First-principles data

Crystal & System & Theory & Remark & Harmonic vibrational frequency [cm^-1] \\
\hline
alpha-cristobalite SiO2 (101) surface carrying 4.9 × 10¹⁴ single silanols/cm² & band of the torsion of OH bonded to Hf (one mode per cell) at the reacting site before the step Hf-O-H* + ZnEt2 → Hf-O-ZnEt* + C2H6 (earlier: HfCl4 binds at O-H and loses Cl as HCl, then H2O replaces the grafted group's Cl with OH, releasing HCl (three times)), 1.6 nm² surface cell & rev-vdW-DF2 & such values missed their lab check in r2SCAN+rVV10; less sure, as it couples to atoms that were held & 419 \\